Calculated properties

- Cu2C2N2SeS in Pm: PET-MAD-S 1.6 (machine-learned potential) G_VRH 16.01 GPa, aggregate Young's modulus Y (VRH) 43.34 GPa, Poisson's ratio (Voigt–Reuss–Hill average) 0.353, longitudinal wave velocity of the polycrystalline aggregate 4.604 km s⁻¹, S-wave velocity of the polycrystalline material 2.194 km s⁻¹, θD^el 279.8 K
- Zn4Te2SSe in Cm, #8: DFT-HSE06 computed Eg (direct) 1.922 eV, orientationally averaged effective hole mass (harmonic average) 0.370 m₀
- Zn2SSe in P3m1: SevenNet-l3i5 (machine-learned potential) C44 20.57 GPa, Poisson's ratio (Voigt–Reuss–Hill average) 0.326, longitudinal wave velocity of the polycrystalline aggregate 4.563 km s⁻¹, S-wave velocity of the polycrystalline material 2.321 km s⁻¹, θD^el 276.4 K
- L21 MnCo2Si, ε_biax = +2.4% in the (001) plane: DFT-PBEsol ρ_calc 7.598 g/cm3, mean nearest-neighbor separation 2.426 Å, smallest first-neighbour distance of silicon 2.426 Å, maximum first-shell Si–neighbour separation r_max 2.426 Å, strain perpendicular to the (001) plane -2.461 %
- YGe3 in I4/mmm: HISS volume 19.7 Å³/atom
- CaGe2P2 in R-3m, #166, ε_biax = -1.6% in the (0001) plane: DFT (LDA) density of states within about 0.2 eV of the Fermi energy 0.103 states/eV per atom
- ScAl6BP8 in P3m1: DFT-r2SCAN me* 0.21 m₀
- TaNb6 in I4/mmm, #139, ε_biax = +0.8% in the (001) plane: DFT-r2SCAN density of states within about 0.2 eV of the Fermi energy 1.487 states/eV per atom, E_strained − E_unstrained 1.237 meV/atom, mean biaxial stress (tension positive) 1.638 GPa
- MgAgZn2Se4 in Ama2, #40: DFT-r2SCAN ρ_calc 4.918 g/cm3, mean nearest-neighbor separation 2.471 Å, a-axis length 8.111 Å, unit-cell parameter b 8.292 Å, c 11.62 Å
- HfSnS4 in P-3m1, #164, using the HfTiS4 cell parameters: GW (G0W0 from PBEsol) computed VBM–CBM gap 1.47 eV
- Fe5Co2Pd in I-4m2, #119: EAM (force field) volume 11.8 Å³/atom
- TaCo3Si5 in I-4m2, #119: DFT-PBEsol (remark: without LO-TO splitting) highest phonon wavenumber at q = 0 (without LO–TO splitting) 396 cm⁻¹
- CdZnSSe in Pmm2, #25: Stillinger-Weber (force field) volume 23.6 Å³/atom
- Cs2USe4 in I4/mmm, #139: SevenNet-0 (machine-learned potential) C44 0.86 GPa, Poisson's ratio (Voigt–Reuss–Hill average) 0.378
- Sc4PtAg3 in P4/mmm, #123: DFT-HSE06 density of states within about 0.2 eV of the Fermi energy 0.545 states/eV per atom
- NaAuH2S2 in Pm, #6: DFT-PBEsol volume 16.7 Å³/atom
- BaMg2LaFe in P4/mmm, #123: TM volume 27.6 Å³/atom
- VNiSi in P63/mmc, #194: DFT-PBEsol bulk modulus K 220 GPa
- AgGaSO in P1, #1, P1 ordering, 55% unlike pairs: DFT-HSE06 (remark: doubtful: a label or description may not fit the structure that was computed) median optical excitation energy 7.450 eV
- hexagonal InGaO3, shear strain of +2.25% between the [11-20] and [0001] directions: DD-r²SCANH computed VBM–CBM gap 4.10 eV [measured: unstrained InGaO3 (β-Ga2O3 type, C2/m): band gap 3.3 eV (approximate)]
- CaRhPtSi2 in I-4m2, #119: DFT (LDA) ΔHf -0.99 eV per atom
- Nb2CSe2 in R-3m, #166, ε_biax = +2% in the (0001) plane: DFT-r2SCAN computed VBM–CBM gap 0.00 eV
- Mo2Cu3Ni3 in P-6m2, #187, shear strain of +2.4% between the [0001] and [11-20] directions: DFT-PBEsol density of states within about 0.2 eV of the Fermi energy 1.299 states/eV per atom, E_strained − E_unstrained 1.641 meV/atom, shear stress τ 1.801 GPa
- Sc2S2Se in Immm, #71, shear strain of +1.5% between the [001] and [100] directions: DFT-r2SCAN orientationally averaged effective hole mass (harmonic average) 0.355 m₀, E_strained − E_unstrained 0.748 meV/atom, shear stress τ 0.697 GPa
- Fe2Pt3Ni2 in Cm, -3% biaxial strain in the (010) plane: DFT-PBEsol volume 12.5 Å³/atom
- FeCo4Pt in P6/mmm, #191, shear strain of +1.5% between the [0001] and [11-20] directions: r²SCAN+rVV10 magnetic moment 1.79 μB per atom
- Sb3Te2S2 in C2/m, #12: N12 (remark: doubtful: it includes the strain energy of another functional's geometry) ΔHf -0.04 eV per atom
- Sc4Mn4PbSi3 in I4mm, #107, antiferromagnetic order between adjacent (110) planes: DFT-r2SCAN computed VBM–CBM gap 0.00 eV
- NaZn4As3 in R-3m, -0.8% uniaxial strain along [11-20]: DFT-HSE06 computed VBM–CBM gap 0.73 eV
- Mg3HgZn3O7 in R3m, #160: SevenNet-0 (machine-learned potential) ΔHf -1.77 eV per atom
- TlNiAlF6 in P312: CHGNet 0.3.0 (machine-learned potential) (remark: without LO-TO splitting) highest phonon wavenumber at q = 0 (without LO–TO splitting) 490 cm⁻¹
- Ta3Nb3W4Mo4 in Amm2, #38, Amm2 ordering, 67% unlike pairs: DFT-r2SCAN volume 16.6 Å³/atom